Task: estimate the r2SCAN+rVV10 result for Pnma Sb2S3(100) on Fd-3m Si(110), fit 2.
Answer: ideal work of separation 1.15 J m⁻², smallest cross-interface atomic separation 2.16 Å and interface dipole -0.677 eV

Task: estimate the r2SCAN+rVV10 with HSE06 band edges result for the CuGaS2 (103) (I-42d)/NaH (100) (Fm-3m) interface.
Answer: valence band lineup (CuGaS2 measured from NaH) 0.845 eV and conduction band lineup (CuGaS2 measured from NaH) -1.87 eV